{"compound": "cubic GaP", "system": "point defect Cl_P, defect charge +2, carrier-phonon scattering not included", "method": "r2SCAN + T-matrix and Boltzmann transport", "remark": "this method missed its lab check on dopants that give free carriers; the defect's scattering is probably a little low", "κ_lat(300 K) at a defect concentration of 1×10¹⁷ cm⁻³ [W/mK]": 103, "lattice thermal conductivity κ_L (300 K, 1e18 defects/cm³) [W/mK]": 96.9, "κ_lat(300 K) at a defect concentration of 1×10¹⁹ cm⁻³ [W/mK]": 71.6, "300 K lattice thermal conductivity at a defect density of 1E20 cm-3 [W/mK]": 36.6, "lattice part of the thermal conductivity at room temperature with 1 × 10²¹ defects per cm³ [W/mK]": 15.8}